PBE phonon scattering with HSE06-matched bands in an energy-diffusion equation run on 1.13 µm of Ga2AsP, doped to 1e15 cm⁻³ finished: drift velocity of electrons at the breakdown electric field = 0.604 10⁷ cm/s
PBE electron-phonon scattering with PBE bands corrected to HSE06, in an energy-diffusion equation run on 10 µm, 2×10¹⁵ cm⁻³ doped 3C-AlN drift region finished: drift velocity of electrons at the breakdown electric field = 0.890 10⁷ cm/s
PBE phonon scattering with HSE06-matched bands in an energy-diffusion equation run on InP (thickness 1.4 µm, doping 2e16 cm⁻³) finished: drift velocity of electrons at the breakdown electric field = 0.545 10⁷ cm/s